With WC, we obtain for Ba-site Rb (Rb_Ba) in tetragonal In4Ag3Ba (P4/mmm, #123) (1 in 4) a DOS within ~0.4 eV of E_F of 0.425 states/eV per atom. Calculations on a sheet of TaW2S4Se2 with DFT-r2SCAN yield a DOS within ~0.4 eV of E_F of 0.309 states/eV per atom.